Calculated properties

With transition-state theory on optB88-vdW//r²SCAN+rVV10, we obtain for HfCl4 adsorbed on a full inhibitor layer of pyridine (bound by pyridine → C5H4N* + ½ H2; 4.6 per nm²) on clean Mo(110) (1.54 nm² cell, gas at 10 Pa) (remark: not checked against measurements; with estimated vibrations) a log10 θ_eq of the intact molecule at 250 °C, neglecting reactions of -9.4.
With HSE06 on r²SCAN geometries, we obtain for F-43m 3C-SiC with As impurities filling 6.25% of the C sites (N_As = 3.0×10²¹ cm⁻³) (periodic array of neutral dopants, at the undoped r2SCAN lattice, no spin-orbit coupling) (remark: this method missed its lab check) a computed Δ(E_C − E_V) of the pristine host with the same density n of jellium-compensated electrons of -0.108 eV, an optical effective mass of the undoped host with the same number of electrons added in a jellium background of 0.392 m0 and a Drude plasma frequency of the pristine host with the same electron concentration and a uniform compensating background of 3.26 eV.